r²SCAN run on CsCl-type cobalt monosilicide finished: electronic DOS in a window of about ±0.4 eV centered on the Fermi energy = 0.493 states/eV per atom, electron spin polarization in an energy window around EF = -63.56 %, largest atomic spin magnetic moment = 0.966 μ_B